First-principles data

We ran r2SCAN+U on NaNiPO4 (Fdd2, #43) and found that its formation energy per atom is -2.15 eV per atom.
When Cr2WSe5 (P-3, #147) is calculated with r2SCAN+rVV10, the formation energy per atom is -0.68 eV per atom.
When Be3WN4 (Pmc21, #26) is calculated with r2SCAN, the formation energy per atom is -0.78 eV per atom.
When SrScZrN3 (Pmmn, #59) is calculated with r2SCAN, the formation energy per atom is -1.73 eV per atom.
When GeW2O6 (P21/m, #11) is calculated with r2SCAN+rVV10, the formation energy per atom is -2.04 eV per atom.
When Bi2MnHfS6 (C2/m, #12) is calculated with r2SCAN+rVV10, the formation energy per atom is -0.97 eV per atom.
We ran r2SCAN on La2ScN3 (Pmmn, #59) and found that its formation energy per atom is -1.68 eV per atom.
We ran r2SCAN on Cu2Mo2O5 (R-3m) and found that its formation energy per atom is -1.35 eV per atom.